Calculated properties

RbMnFeCl6 (Pmmm) by r²SCAN+U+rVV10 -> formation energy -1.47 eV per atom